- PbAs4Se7 (#164): r2SCAN0 computed band gap 1.42 eV
- ZrRhPdAg (Pmmm): OFR2 computed band gap 0.00 eV
- Hf-Fe-In compound HfFe2In (#123): LDA (VWN) computed band gap 0.00 eV
- Sn7Te (tin telluride) (#225): LDA density of states within about 0.2 eV of the Fermi level 0.665 states/eV per atom